DFT results

Compound, Symmetry, Functional, Volume per atom [Å³ per atom]
LiYUS4, Imma, r2SCAN+rVV10, 25.0
Tutton salt Tl2Co(SeO4)2·6H2O, -, r2SCAN+U, 11.5
CoPd12Sn3, P4/mmm, DFT (r2SCAN), 15.6
BaPF, Cmcm, DFT (r2SCAN), 22.4
SrHgCd2F8, Pmmm, DFT (r2SCAN), 14.1
NaAg2F4, I41/amd, DFT (r2SCAN), 14.5
NaNi(SO4)2, P-3, r2SCAN+U, 11.8
K2HfIrO6, Fm-3m, DFT (r2SCAN), 12.7
AgNi2IO6, R3, r2SCAN+U, 11.6
YNbFe2, P4/mmm, DFT (r2SCAN), 17.9
Y2ScCu, Pnma, DFT (r2SCAN), 25.1
ScRu2Ga, P4/mmm, DFT (r2SCAN), 14.7
La15Ni8O32, Cm, r2SCAN+U, 13.5
ordered ScSb0.5As0.25P0.25, P2/m, DFT (r2SCAN), 22.4
MnCo2InN, P4/mmm, DFT (r2SCAN), 11.8
Ni12InSb3, P4/mmm, DFT (r2SCAN), 12.6